Simulation summary

r2SCAN+rVV10 predicts that Pca2₁ ZrO$_2$ with Si on 12.5% of cation sites, the dopants filling neighbouring cation planes one after another along a (unstressed, Zr$_{28}$Si$_4$O$_{64}$ simulation cell, uniform polarization switching through a tetragonal intermediate structure) (remark: not checked against measurements; the tetragonal structure is distorted; the reversed state isn't stable) has a barrier to reach the tetragonal phase of 10.2 meV per formula unit.
r2SCAN+rVV10 predicts that polar orthorhombic (Pca21) ZrO2 with Sn on 3.12% of the cation sites and uncompensated vacancies on 3.12% of the O sites (stress-free, one quasi-random Zr31SnO62 cell, uniform polarization reversal through the tetragonal structure) (remark: not checked against measurements; the reversed state isn't stable) has a barrier to reach the tetragonal phase of 25.7 meV per formula unit.